First-principles data

We ran DFT-r2SCAN on a Cd atom occupying an Al lattice site (13-fold site) in rhombohedral LaIr$_2$PdAl$_4$ (space group R$\bar{3}$m) (sublattice concentration 1/16) and found that its near-Fermi-level density of states (DOS, window half-width ≈ 0.4 eV) is 0.376 states/eV per atom.
When a Hg atom occupying an Al lattice site (site 1 of 2) in tetragonal TiNbAl$_2$ (space group I$\bar{4}$m2) (sublattice concentration 1/18) is calculated with DFT-HSE06, the near-Fermi-level density of states (DOS, window half-width ≈ 0.4 eV) is 0.464 states/eV per atom.
When Si substituting for Al (2-fold site) in RuAl5 (space group I4/mcm) (2.5% Si) is calculated with DFT (LDA), the near-Fermi-level density of states (DOS, window half-width ≈ 0.4 eV) is 0.441 states/eV per atom.
When a Hg atom occupying a Ga lattice site in hexagonal LaRh$_3$Ga$_2$ (space group P6/mmm) (8.33% Hg substitution) is calculated with DFT-HSE06, the near-Fermi-level density of states (DOS, window half-width ≈ 0.4 eV) is 0.392 states/eV per atom.
When trigonal Hf$_2$Ti$_2$SSe$_7$ (space group P3m1) is calculated with HISS, the near-Fermi-level density of states (DOS, window half-width ≈ 0.4 eV) is 0.019 states/eV per atom.
When USbBi (space group P4/nmm) is calculated with DFT-PBEsol, the near-Fermi-level density of states (DOS, window half-width ≈ 0.4 eV) is 2.249 states/eV per atom and the maximum site-projected spin moment is 1.969 Bohr magnetons.
We ran r2SCAN+rVV10 on a neutral Ni vacancy in SrNi2Si2 (space group I4/mmm) (25-atom cell) and found that its near-Fermi-level density of states (DOS, window half-width ≈ 0.4 eV) is 0.542 states/eV per atom.
We ran HSE12s on BaSrSi3 (space group Amm2) and found that its near-Fermi-level density of states (DOS, window half-width ≈ 0.4 eV) is 0.404 states/eV per atom.
We ran DFT-r2SCAN on a neutral Ba interstitial in BaAu3Si (space group I4mm) (25-atom cell) and found that its near-Fermi-level density of states (DOS, window half-width ≈ 0.4 eV) is 0.358 states/eV per atom.
We ran AM05 on In substituting for Pd in Co3Pd2 (space group P63/mmc) (25% In) and found that its near-Fermi-level density of states (DOS, window half-width ≈ 0.4 eV) is 1.048 states/eV per atom, its degree of spin polarisation around E$_F$ is -65.09 %, its net spin magnetisation per cell is 11.19 Bohr magnetons and its maximum site-projected spin moment is 1.903 Bohr magnetons.
When a Fe atom occupying a Co lattice site (site 2 of 4) in trigonal Zr$_3$Co$_8$In (space group P3m1) (sublattice concentration 1/24) is calculated with N12, the near-Fermi-level density of states (DOS, window half-width ≈ 0.4 eV) is 1.364 states/eV per atom, the degree of spin polarisation around E$_F$ is -29.64 %, the net spin magnetisation per cell is 14.41 Bohr magnetons and the maximum site-projected spin moment is 1.948 Bohr magnetons.
When an As atom occupying a Mn lattice site in Heusler MnCo$_2$Si (sublattice concentration 1/8) is calculated with MS-B86bl, the near-Fermi-level density of states (DOS, window half-width ≈ 0.4 eV) is 0.276 states/eV per atom, the degree of spin polarisation around E$_F$ is 95.79 %, the net spin magnetisation per cell is 38 Bohr magnetons and the maximum site-projected spin moment is 3.165 Bohr magnetons.
We ran DFT-PBEsol on hexagonal Y$_6$NiSb$_2$ (space group P$\bar{6}$2m) and found that its near-Fermi-level density of states (DOS, window half-width ≈ 0.4 eV) is 1.217 states/eV per atom, its degree of spin polarisation around E$_F$ is 0.32 % and its maximum site-projected spin moment is 0.063 Bohr magnetons.
We ran SCAN on monoclinic SnSi$_2$Ge$_3$ (space group P2$_1$) and found that its near-Fermi-level density of states (DOS, window half-width ≈ 0.4 eV) is 0.079 states/eV per atom.
When a Cl atom occupying an O lattice site in rhombohedral Sc$_2$AsO (space group R$\bar{3}$m) (14.3% Cl substitution) is calculated with HISS, the near-Fermi-level density of states (DOS, window half-width ≈ 0.4 eV) is 0.276 states/eV per atom.
When a neutral Pd-on-Zn antisite in Pd2AuZn (space group P4/mmm) (32-atom cell) is calculated with BEEF-vdW, the near-Fermi-level density of states (DOS, window half-width ≈ 0.4 eV) is 0.321 states/eV per atom.
When a P atom occupying a S lattice site in rhombohedral Ca$_2$BiS (space group R$\bar{3}$m) (sublattice concentration 1/7) is calculated with r2SCAN+D3(BJ)-ATM (remark: doubtful: the average over energy may be far from the value at the Fermi level itself, and can even change the other way), the near-Fermi-level density of states (DOS, window half-width ≈ 0.4 eV) is 0.129 states/eV per atom.
We ran N12 on an Au atom occupying a W lattice site in hP12-WB$_2$ (space group P6$_3$/mmc) (sublattice concentration 1/16) and found that its near-Fermi-level density of states (DOS, window half-width ≈ 0.4 eV) is 0.274 states/eV per atom.
We ran r2SCAN+SOC on a neutral Au vacancy (next to 8 Au, 2 Mg and 2 Zr) in monoclinic MgZrAu$_6$ (space group C2/m) (32-atom supercell) and found that its near-Fermi-level density of states (DOS, window half-width ≈ 0.4 eV) is 0.374 states/eV per atom.
We ran SG4 on the neutral W self-interstitial in monoclinic TaW$_3$S$_7$Se (space group Cm) (24-atom supercell) (remark: doubtful: the average over energy may be far from the value at the Fermi level itself, and can even change the other way) and found that its near-Fermi-level density of states (DOS, window half-width ≈ 0.4 eV) is 0.204 states/eV per atom.
When tetragonal HfTiIr$_2$Co$_2$Zn$_2$ (space group P$\bar{4}$m2) is calculated with BEEF-vdW (remark: doubtful: the average over energy may be far from the value at the Fermi level itself, and can even change the other way), the near-Fermi-level density of states (DOS, window half-width ≈ 0.4 eV) is 0.409 states/eV per atom.
When YMn2Al5 (space group I4/mmm, No. 139) is calculated with HSE12s, the near-Fermi-level density of states (DOS, window half-width ≈ 0.4 eV) is 0.320 states/eV per atom, the degree of spin polarisation around E$_F$ is -33.85 % and the maximum site-projected spin moment is 4.076 Bohr magnetons.
We ran r2SCAN+D3(BJ)-ATM on a neutral vanadium-on-Rh antisite (site 3 of 3) in orthorhombic V$_3$Rh$_5$ (space group Amm2) (32-atom supercell) (remark: doubtful: a missing or small moment may come from starting with too little spin, or none) and found that its near-Fermi-level density of states (DOS, window half-width ≈ 0.4 eV) is 1.007 states/eV per atom.
When a neutral Ca vacancy (9-fold site) in Ca5Si2Bi (space group Fmmm) (32-atom cell) is calculated with DFT-PBEsol, the near-Fermi-level density of states (DOS, window half-width ≈ 0.4 eV) is 0.323 states/eV per atom.